DFT results

| formula | system | theory | remark | oxygen-17 quadrupolar coupling C_Q [MHz] |
|---|---|---|---|---|
| amorphous oxide with a metal composition of In:Ga:Zn = 5:1:6 | O atom (bonded to 4 In at 2.09 to 2.37 Å), defect-free quenched configuration #7 | LAK on r²SCAN geometries | such values missed their lab check; a learned potential made the glass | 2.81 |
| amorphous Ga-Zn oxide (Ga:Zn = 2:1) | O atom (bonded to 3 Ga; 3.50 Å from the defect) at an O vacancy (charge 0; the missing O was bonded to 2 Ga and 1 Zn; nearest metals Ga at 1.4 Å, Ga at 1.6 Å, Zn at 2.4 Å, Ga at 3.1 Å and Ga at 3.3 Å) | LAK on r²SCAN geometries | such values missed their lab check; a learned potential made the glass | 4.80 |
| In-Ga-O in the amorphous phase (In:Ga at. ratio 1:5) | O atom (bonded to 3 Ga; 3.31 Å from the defect) at interstitial H (charge +1; as a hydroxyl; nearest metals Ga at 2.5 Å, Ga at 2.6 Å, In at 2.7 Å, Ga at 3.2 Å and Ga at 3.4 Å) | HSE06 on r²SCAN geometries | such values missed their lab check; a learned potential made the glass; includes a lasting rearrangement of the glass | 6.79 |
| amorphous oxide with a metal composition of In:Ga:Zn = 1:2:1 | O atom (bonded to 1 In and 2 Ga; 3.66 Å from the defect) at an O vacancy holding one H (charge -1; as H on metal; the missing O was bonded to 1 In, 1 Ga and 1 Zn; nearest metals Zn at 1.7 Å, Ga at 1.9 Å, In at 2.6 Å, Ga at 3.0 Å and Ga at 3.4 Å) | LAK on r²SCAN geometries | such values missed their lab check; a learned potential made the glass; it may ionize in a larger cell; metals trap two of the electrons, and in HSE06 such forms are almost never as stable as charge +1 | -3.32 |